When LiBaBeO₄B in P31c is calculated with DFT (r2SCAN), the shear modulus of elasticity is 50.4 GPa and the E-modulus is 130 GPa.
When the lithium cobalt phosphide LiCoP in Pnma is calculated with DFT (r2SCAN), the shear modulus of elasticity is 70 GPa and the E-modulus is 177 GPa.
When TcSn₁₆Zr₇O₄₇F in Cm is calculated with DFT (r2SCAN), the shear modulus of elasticity is 96 GPa and the E-modulus is 248 GPa.
We ran DFT (r2SCAN) on AlMgGeN₃ in Cc and found that its shear modulus of elasticity is 105 GPa and its E-modulus is 263 GPa.
We ran r2SCAN+U on the aluminum titanium oxide AlTi₃O₈ in C2/m and found that its shear modulus of elasticity is 63 GPa and its E-modulus is 170 GPa.
When GaIn₂AgTe₃Se₂ in P1 is calculated with r2SCAN+rVV10, the shear modulus of elasticity is 16 GPa and the E-modulus is 43 GPa.
When intermetallic Ti₂Ir₃Ga in C2/m is calculated with DFT (PBEsol), the shear modulus of elasticity is 105 GPa and the E-modulus is 276 GPa.
When Ni₁₂LiCsSb₂O₁₈ in Cm is calculated with r2SCAN+U, the shear modulus of elasticity is 31 GPa and the E-modulus is 85 GPa.
We ran DFT (r2SCAN) on Al₂Mg₂LiPTe₄ in C2 and found that its shear modulus of elasticity is 19 GPa and its E-modulus is 48 GPa.
We ran DFT (r2SCAN) on the zirconium aluminum nitride Zr₆Al₂N in Fm-3m and found that its shear modulus of elasticity is 26 GPa and its E-modulus is 73 GPa.
We ran DFT (r2SCAN) on the vanadium rhenium silicide V₅ReSi₂ in P4₂/nnm and found that its shear modulus of elasticity is 139 GPa and its E-modulus is 350 GPa.
We ran r2SCAN+U on the silver manganese hafnium fluoride Ag₈Mn₇HfF₄₈ in P-1 and found that its shear modulus of elasticity is 16 GPa and its E-modulus is 42 GPa.
When CdIn4As4Se in R3m is calculated with r2SCAN+rVV10, the shear modulus of elasticity is 25 GPa and the E-modulus is 67 GPa.
We ran DFT (r2SCAN) on Sc2HfC2 in P-3m1 and found that its shear modulus of elasticity is 69 GPa and its E-modulus is 171 GPa.
When LuAlO3 in Pnma is calculated with DFT (PBEsol), the shear modulus of elasticity is 121 GPa and the E-modulus is 304 GPa.
We ran DFT (r2SCAN) on AlCr2O5 in Cmcm and found that its shear modulus of elasticity is 87 GPa and its E-modulus is 228 GPa.
We ran DFT (r2SCAN) on the potassium iron cobalt arsenide K₃Fe₂Co₁₀As₃₆ in P-1 and found that its shear modulus of elasticity is 97 GPa and its E-modulus is 229 GPa.
We ran DFT (PBEsol) on La3Sb2Te3 in P63/mcm and found that its shear modulus of elasticity is 20 GPa and its E-modulus is 53 GPa.
We ran DFT (r2SCAN) on ScCoSb in F-43m and found that its shear modulus of elasticity is 61 GPa and its E-modulus is 150 GPa.
We ran DFT (r2SCAN) on In₂BeSiO₆ in C2 and found that its shear modulus of elasticity is 79 GPa and its E-modulus is 205 GPa.
When the lithium thorium nitride Li₂ThN₂ in P-3m1 is calculated with r2SCAN+D4, the shear modulus of elasticity is 66 GPa and the E-modulus is 167 GPa.
We ran DFT (r2SCAN) on Y₂LiSbO₆ in R3 and found that its shear modulus of elasticity is 50 GPa and its E-modulus is 132 GPa.
We ran DFT (r2SCAN) on the magnesium titanium nitride MgTiN₂ in P4/mmm and found that its shear modulus of elasticity is 180 GPa and its E-modulus is 430 GPa.
When BeB₁₀C₄ in C2 is calculated with DFT (r2SCAN), the shear modulus of elasticity is 215 GPa and the E-modulus is 491 GPa.
We ran DFT (r2SCAN) on Na10YSb9Te20 in C2/c and found that its shear modulus of elasticity is 20 GPa and its E-modulus is 49 GPa.
When TiB₃O₆ in P6₃cm is calculated with DFT (r2SCAN), the shear modulus of elasticity is 26 GPa and the E-modulus is 64 GPa.
When Sn₂SiS₄ in P2₁/c is calculated with r2SCAN+rVV10, the shear modulus of elasticity is 10 GPa and the E-modulus is 24 GPa.
When the nickel gold oxide Ni₉Au₂O₁₃ in Cm is calculated with DFT (r2SCAN), the shear modulus of elasticity is 33 GPa and the E-modulus is 90 GPa.
When K4Hg2PoSe in R-3m is calculated with r2SCAN+rVV10, the shear modulus of elasticity is 11 GPa and the E-modulus is 28 GPa.
When cubic Laves phase Co₂Ta is calculated with DFT (r2SCAN), the shear modulus of elasticity is 101 GPa and the E-modulus is 264 GPa.
We ran DFT (r2SCAN) on Ga₂Fe₂Mn₆BaAs₂ in I4/mmm and found that its shear modulus of elasticity is 37 GPa and its E-modulus is 95 GPa.
When TiSr₂GeO₆ in P4/mmm is calculated with DFT-LDA, the shear modulus of elasticity is 131 GPa and the E-modulus is 323 GPa.